Computed values

Hf2ZrAgN (P4/mmm), neutral Ag vacancy, 30-atom cell by HSE06 => density of states within about 0.4 eV of the Fermi level 0.587 states/eV per atom
MnRu3 (Pmmn, no. 59), (001) face, 9.2 Å film by r2SCAN => work function 4.65 eV
TiCoNiZn (F-43m, no. 216), platinum-on-cobalt substitution, 1 in 8 by PET-OMat-S (machine-learned potential) => substitution energy -0.89 eV
Cd4Se3Te (R3m, no. 160), (11-20) face, 4.4 Å film by PBEsol => electron affinity 3.72 eV
L12 CrPt3, (111) face, 6.7 Å film by SevenNet-0 (machine-learned potential) => surface energy 1.38 J/m2
Ga2S2Se (I4_1md, no. 109) by PBEsol => volume 24.7 Å³/atom
Hf3FeRh2 (P4/mmm, no. 123) by PET-OMat-S (machine-learned potential) => elastic constant C44 57.82 GPa, Poisson's ratio (Hill average) 0.352, longitudinal speed of sound in a polycrystal 4.351 km/s, transverse speed of sound in a polycrystal 2.079 km/s, elastic Debye temperature 272.1 K
MgLaZn (P31m, no. 157), lithium-on-zinc substitution (next to 6 La and 3 Mg), 1 in 9 by PBEsol => substitution energy 0.87 eV
Ba2IrPt3Ge4 (P-4m2, no. 115) by HSE06 => density of states within about 0.4 eV of the Fermi level 0.436 states/eV per atom
TiCrP8 (C2, no. 5) by MACE-MPA-0 (machine-learned potential) => volume 15.7 Å³/atom
Au3AgSn3 (R-3), (0001) surface, 11.5 Å film by HISS => work function 4.47 eV
Hf2Ti7MnNb2N12 (I4mm, no. 107), middle pair by PET-OMat-S (machine-learned potential) => interaction energy of the pair (negative for attraction) -0.203 eV
MgZn6O7 (Imm2, no. 44), neutral oxygen vacancy (site 2 of 4), 28-atom cell by r2SCAN => mean outward shift of the defect site's first shell of neighbours -0.140 Å, largest shift of a host atom 0.281 Å
WFe2Al (P4/mmm, no. 123) by SevenNet-0 (machine-learned potential) => energy of formation -0.21 eV/atom
Bi5SbS4Te5 (Cm, no. 8), germanium-on-bismuth substitution (site 2 of 5), 10% Ge by r2SCAN+D3(BJ) => lattice constant a 19.99 Å, lattice constant b 4.206 Å, lattice constant c 13.95 Å, mean distance from the doped site to its 6 nearest neighbours 2.920 Å, change in volume per atom -2.011 %
Pt5S3Se5Te2 (P3m1) by rVV10 => bulk modulus 50 GPa
TlInTiF6 (Cm, no. 8) by HISS => computed smallest direct gap 3.945 eV
CuAlSnSe4 (Imma, no. 74), neutral selenium vacancy (next to 2 Al, 1 Cu and 1 Sn), 28-atom cell, from the pure elements by LDA (remark: doubtful: it includes the strain energy of another functional's geometry) => defect formation energy 1.74 eV
FrNaH2 (P4/nmm), (100) surface, 18.0 Å film by r2SCAN+SOC => surface energy 0.24 J/m2
NaGaGeO4 (I-4, no. 82), neutral fluorine interstitial, 35-atom cell by PBEsol => net spin moment of the cell 1 μB, largest spin moment on one atom 0.508 μB
Y3Pd3Ag2 (P6_3/mcm, no. 193), (10-11) face, 8.8 Å film by HSE06 (remark: doubtful: it includes the strain energy of another functional's geometry) => surface energy 1.20 J/m2
ScPdIn2 (C2/m, no. 12) by HSE12 => computed band gap 0.00 eV
HfPd2Cu (Pmmn, no. 59), (100) face, 9.1 Å film by PBEsol => surface energy 1.83 J/m2
Ca2Rh2Fe2As3P (C2, no. 5) by r2SCAN (remark: doubtful: it relaxed to a cell whose proportions differ from the given one's by over 8%) => energy of formation -0.68 eV/atom
PdAgO3 (Cmmm, no. 65), neutral oxygen vacancy (3-fold site), 30-atom cell by PBEsol (remark: doubtful: the average over energy may be far from the value at the Fermi level itself, and can even change the other way) => density of states within about 0.4 eV of the Fermi level 0.420 states/eV per atom
LuCd8S9 (Cm, no. 8), middle pair by MS1 (remark: doubtful: it includes the strain energy of another functional's geometry) => interaction energy of the pair (negative for attraction) 0.341 eV
silicon(IV) sulfide (SiS2) (P2_1/c, no. 14), bismuth-on-sulfur substitution (site 2 of 2), 1 in 24 by TASK => net spin moment of the cell 1.001 μB, largest spin moment on one atom 0.461 μB
La5As4Bi (R-3m, no. 166) by PBEsol (remark: without LO-TO splitting) => top optical phonon 178 cm-1
Hf2ZrS4Te2 (C2/m, no. 12), 2D sheet, 1 layer by HSE06+D3 => computed band gap 0.59 eV
Sc5BiSe4 (Immm, no. 71), neutral scandium vacancy (site 3 of 3), 30-atom cell, from the pure elements by HSE06 (remark: doubtful: it includes the strain energy of another functional's geometry) => defect formation energy 0.14 eV
Ba4GeTeI2 (P2/m, no. 10) by HSE06 => computed band gap 0.60 eV
Ir3Co5 (I4/mmm, no. 139) by r2SCAN => lattice constant a 5.272 Å, lattice constant c 7.199 Å